First-principles data

According to r2SCAN+rVV10, Cu2FeAlTe4 [P-4m2] has a largest atomic moment of 3.40 μB, a magnetisation of 0.00 T and a lead of parallel spins over the best other order of -324 meV per magnetic atom. At the r2SCAN+U level, Ni2PtO4 [Cmmm] shows a largest atomic moment of 1.69 μB, a magnetisation of 0.00 T and a lead of parallel spins over the best other order of -84 meV per magnetic atom. At the PBEsol level, Sc3Nb4FeC8 [R-3m] shows a largest atomic moment of 1.38 μB, a magnetisation of 0.00 T, a size of the spin polarisation at Fermi level of 0.00 % and a lead of parallel spins over the best other order of -19 meV per magnetic atom. According to r2SCAN, V2Tc8Mn6Ru8AlSi7 [Fm-3m] has a largest atomic moment of 2.79 μB, a magnetisation of 0.00 T, a size of the spin polarisation at Fermi level of 0.00 % and a lead of parallel spins over the best other order of -43 meV per magnetic atom. At the r2SCAN level, MnCo2Ir [Pmmm] shows a largest atomic moment of 3.53 μB, a magnetisation of 0.95 T, a size of the spin polarisation at Fermi level of 47 % and a lead of parallel spins over the best other order of -128 meV per magnetic atom. At the r2SCAN+U level, Fe2F5 [C2/c] shows a largest atomic moment of 4.05 μB and a magnetisation of 0.00 T. At the r2SCAN+U level, NiIrO4 [Cmmm] shows a largest atomic moment of 1.60 μB, a magnetisation of 0.00 T, a size of the spin polarisation at Fermi level of 0.00 % and a lead of parallel spins over the best other order of -11.2 meV per magnetic atom. At the r2SCAN+U+rVV10 level, AgMnSbO4F2 [Immm] shows a largest atomic moment of 4.22 μB, a magnetisation of 0.00 T and a lead of parallel spins over the best other order of -18 meV per magnetic atom. According to r2SCAN+rVV10, Cu18Zn2O15 [I-4] has a largest atomic moment of 0.58 μB, a magnetisation of 0.00 T and a lead of parallel spins over the best other order of -26 meV per magnetic atom. At the r2SCAN+rVV10 level, CrHfNSe2 [P-1] (remark: the magnetic order is undecided) shows a largest atomic moment of 2.90 μB, a magnetisation of 0.41 T and a lead of parallel spins over the best other order of 0.0 meV per magnetic atom. At the r2SCAN level, Co4CuC4 [P-3m1] (remark: the magnetic order is undecided) shows a largest atomic moment of 1.95 μB, a magnetisation of 0.00 T, a size of the spin polarisation at Fermi level of 0.00 % and a lead of parallel spins over the best other order of 0.0 meV per magnetic atom. According to r2SCAN+U+rVV10, MgCr(CO3)2 [P2/c] has a largest atomic moment of 3.17 μB, a magnetisation of 0.00 T and a lead of parallel spins over the best other order of -5 meV per magnetic atom.